DFT results

crystal  symmetry  case  method  remark  result
wurtzite GaN  P63mc, #186  H-O pair (H(i)–O(N)), μ_tot(q = +2) = 0 μB, μ_tot(q = +1) = 1 μB, q = +2 in a metastable atomic configuration  DFT-HSE06  one charge is never the lowest (negative U); the pair isn't bound at some charges; such values missed their lab check  relaxation energy (charge +2, from the geometry of charge +1) 1.13 eV; Huang Rhys factor (charge +2, from the geometry of charge +1) 41; effective phonon energy (charge +2, along the +2/+1 configuration coordinate) 25 meV; effective phonon energy (charge +1, along the +2/+1 configuration coordinate) 25 meV; emission width at 0 K (hole capture at charge +1) 0.44 eV
monoclinic HfO2  P21/c, #14  H-Y pair (H(i)–Y(Hf)), net magnetization 0 μB (q = 0), 1 μB (q = -1)  DFT-r2SCAN  one charge is never the lowest (negative U); one charge would lose its carrier to a band; from an extrapolated curve; such values missed their lab check  relaxation energy (charge -1, from the geometry of charge 0) 0.66 eV; Huang Rhys factor (charge -1, from the geometry of charge 0) 20
cubic diamond (C)  -  H-Sn pair (H(i)–Sn(C)), net magnetization 1 μB (q = 0), 0 μB (q = -1)  DFT-r2SCAN  the pair isn't bound at some charges; such values missed their lab check  relaxation energy (charge 0, from the geometry of charge -1) 0.26 eV; Huang Rhys factor (charge 0, from the geometry of charge -1) 4.4; effective phonon energy (charge 0, along the 0/-1 configuration coordinate) 59 meV; relaxation energy (charge -1, from the geometry of charge 0) 0.31 eV; Huang Rhys factor (charge -1, from the geometry of charge 0) 4.4; effective phonon energy (charge -1, along the 0/-1 configuration coordinate) 71 meV
zinc-blende SZn  F-43m, #216  vacant S site (Vac(S)), net magnetization 1 μB (q = +1), 0 μB (q = 0)  DD-r2SCAN  one charge is never the lowest (negative U); such values missed their lab check  relaxation energy (charge +1, from the geometry of charge 0) 1.35 eV; relaxation energy (charge 0, from the geometry of charge +1) 1.32 eV
h-BN  -  B-site Al (Al(B)), net magnetization 0 μB (q = 0), 1 μB (q = -1)  DFT-r2SCAN  one charge is never the lowest (negative U); from an extrapolated curve; such values missed their lab check  relaxation energy (charge -1, from the geometry of charge 0) 1.45 eV
A-type La2O3  -  La-site Ti (Ti(La)), net magnetization 0 μB (q = -1), 1 μB (q = -2)  DFT-r2SCAN  the spin is unsure; a lower electronic state was found; such values missed their lab check  relaxation energy (charge -1, from the geometry of charge -2) 0.89 eV; Huang Rhys factor (charge -1, from the geometry of charge -2) 24; effective phonon energy (charge -1, along the -1/-2 configuration coordinate) 31 meV; effective phonon energy (charge -2, along the -1/-2 configuration coordinate) 23 meV
monoclinic O2Zr  -  Zr-site Ga (Ga(Zr)), net magnetization 3 μB (q = +2), 2 μB (q = +1)  DD-r2SCAN  the same atoms are lower as another defect; from an extrapolated curve; such values missed their lab check  relaxation energy (charge +2, from the geometry of charge +1) 1.13 eV; Huang Rhys factor (charge +2, from the geometry of charge +1) 28
rutile (O2Ti)  -  Ti-site Au (Au(Ti)), net magnetization 0 μB (q = -1), 1 μB (q = -2)  DD-r2SCAN  depends on the cell's size; a lower state was found; such values missed their lab check  relaxation energy (charge -1, from the geometry of charge -2) 1.07 eV; Huang Rhys factor (charge -1, from the geometry of charge -2) 19; effective phonon energy (charge -1, along the -1/-2 configuration coordinate) 49 meV; relaxation energy (charge -2, from the geometry of charge -1) 0.95 eV; Huang Rhys factor (charge -2, from the geometry of charge -1) 19; effective phonon energy (charge -2, along the -1/-2 configuration coordinate) 43 meV
beta-Ga2O3  C2/m  Zn on Ga's site next to interstitial H, on the Ga site with 4 O neighbours at a mean 1.84 Å, net spin 1 μB at charge +1 and 0 μB at charge 0  HISS  such values missed their lab check  relaxation energy (charge +1, from the geometry of charge 0) 1.27 eV; Huang Rhys factor (charge +1, from the geometry of charge 0) 34; effective phonon energy (charge +1, along the +1/0 configuration coordinate) 32 meV; relaxation energy (charge 0, from the geometry of charge +1) 1.50 eV; Huang Rhys factor (charge 0, from the geometry of charge +1) 35; effective phonon energy (charge 0, along the +1/0 configuration coordinate) 38 meV
ordered Hf0.5Zr0.5O2  Pc, #7  H-W pair (H(i)–W(Hf)), μ_tot(q = +2) = 1 μB, μ_tot(q = +1) = 2 μB, q = +1 in a metastable atomic configuration  DD-r2SCAN  the pair isn't bound at some charges; such values missed their lab check  relaxation energy (charge +2, from the geometry of charge +1) 0.97 eV; Huang Rhys factor (charge +2, from the geometry of charge +1) 18; effective phonon energy (charge +2, along the +2/+1 configuration coordinate) 48 meV; relaxation energy (charge +1, from the geometry of charge +2) 0.98 eV; Huang Rhys factor (charge +1, from the geometry of charge +2) 18; effective phonon energy (charge +1, along the +2/+1 configuration coordinate) 47 meV
α-quartz SiO2  P3221  vacancy of O next to interstitial H, net spin 1 μB at charge 0 and 0 μB at charge -1, in a metastable form at charge 0  HISS  one charge is never the lowest (negative U); such values missed their lab check  relaxation energy (charge 0, from the geometry of charge -1) 2.38 eV; relaxation energy (charge -1, from the geometry of charge 0) 2.84 eV
cubic AsB  F-43m, #216  vacant As site (Vac(As)), net magnetization 1 μB (q = 0), 0 μB (q = -1)  DD-r2SCAN  the same atoms are lower as another defect; the spin is unsure; may be a broken-symmetry spin state; such values missed their lab check  relaxation energy (charge 0, from the geometry of charge -1) 0.06 eV; Huang Rhys factor (charge 0, from the geometry of charge -1) 2.2; effective phonon energy (charge 0, along the 0/-1 configuration coordinate) 28 meV; relaxation energy (charge -1, from the geometry of charge 0) 0.06 eV; Huang Rhys factor (charge -1, from the geometry of charge 0) 2.2; effective phonon energy (charge -1, along the 0/-1 configuration coordinate) 28 meV
zinc-blende AsGa  -  Ga-site Pd (Pd(Ga)), net magnetization 3 μB (q = 0), 2 μB (q = -1)  DFT-r2SCAN  the spin is unsure; such values missed their lab check  relaxation energy (charge 0, from the geometry of charge -1) 0.12 eV; Huang Rhys factor (charge 0, from the geometry of charge -1) 9.6; effective phonon energy (charge 0, along the 0/-1 configuration coordinate) 12 meV; relaxation energy (charge -1, from the geometry of charge 0) 0.13 eV; Huang Rhys factor (charge -1, from the geometry of charge 0) 9.7; effective phonon energy (charge -1, along the 0/-1 configuration coordinate) 12 meV
α-Al2O3  R-3c, #167  O-site Cl (Cl(O)), net magnetization 1 μB (q = 0), 0 μB (q = -1)  DFT-r2SCAN  one charge is never the lowest (negative U); such values missed their lab check  relaxation energy (charge 0, from the geometry of charge -1) 1.81 eV; Huang Rhys factor (charge 0, from the geometry of charge -1) 29; effective phonon energy (charge 0, along the 0/-1 configuration coordinate) 57 meV; effective phonon energy (charge -1, along the 0/-1 configuration coordinate) 63 meV; emission width at 0 K (hole capture at charge -1) 0.86 eV
β-N4Si3  P63/m, #176  P-P pair (P(Si)–P(Si)), net magnetization 0 μB (q = 0), 1 μB (q = -1)  HISS  it has rearranged away from the named sites; one charge is never the lowest (negative U); from an extrapolated curve; such values missed their lab check  relaxation energy (charge -1, from the geometry of charge 0) 1.84 eV; Huang Rhys factor (charge -1, from the geometry of charge 0) 45
diamond cubic Si  Fd-3m  Tc on Si's site, net spin 2 μB at charge +1 and 1 μB at charge 0  HISS  such values missed their lab check  relaxation energy (charge +1, from the geometry of charge 0) 0.09 eV; Huang Rhys factor (charge +1, from the geometry of charge 0) 2.4; effective phonon energy (charge +1, along the +1/0 configuration coordinate) 36 meV; relaxation energy (charge 0, from the geometry of charge +1) 0.09 eV; Huang Rhys factor (charge 0, from the geometry of charge +1) 2.4; effective phonon energy (charge 0, along the +1/0 configuration coordinate) 39 meV
wurtzite AlN  P63mc, #186  Al-site Mn (Mn(Al)), net magnetization 4 μB (q = 0), 5 μB (q = -1)  DFT-r2SCAN  such values missed their lab check  relaxation energy (charge 0, from the geometry of charge -1) 0.75 eV; Huang Rhys factor (charge 0, from the geometry of charge -1) 11; effective phonon energy (charge 0, along the 0/-1 configuration coordinate) 62 meV; relaxation energy (charge -1, from the geometry of charge 0) 0.79 eV; Huang Rhys factor (charge -1, from the geometry of charge 0) 12; effective phonon energy (charge -1, along the 0/-1 configuration coordinate) 60 meV
zinc-blende BP  F-43m, #216  B-site Au (Au(B))  DFT-HSE06  unreliable, as a larger cell changes the relaxation energy greatly  relaxation energy (hole capture at charge -1) 0.11 eV; mean phonon energy (hole capture at charge -1) 82 meV
4H-CSi  -  vacant C site complexed with Si-site vanadium, on the hexagonal C and hexagonal Si sites, net moment 2 μB at charge +1 and 1 μB at charge 0  DD-r2SCAN  the spin is unsure; such values missed their lab check  relaxation energy (charge +1, from the geometry of charge 0) 0.50 eV; Huang Rhys factor (charge +1, from the geometry of charge 0) 11; effective phonon energy (charge +1, along the +1/0 configuration coordinate) 41 meV; relaxation energy (charge 0, from the geometry of charge +1) 0.50 eV; Huang Rhys factor (charge 0, from the geometry of charge +1) 10; effective phonon energy (charge 0, along the +1/0 configuration coordinate) 42 meV
rutile SnO2  P42/mnm  Fe on Sn's site, net spin 3 μB at charge +1 and 4 μB at charge 0  DFT-HSE06  a lower electronic state was found; such values missed their lab check  relaxation energy (charge +1, from the geometry of charge 0) 0.76 eV; Huang Rhys factor (charge +1, from the geometry of charge 0) 14; effective phonon energy (charge +1, along the +1/0 configuration coordinate) 45 meV; relaxation energy (charge 0, from the geometry of charge +1) 0.91 eV; Huang Rhys factor (charge 0, from the geometry of charge +1) 16; effective phonon energy (charge 0, along the +1/0 configuration coordinate) 50 meV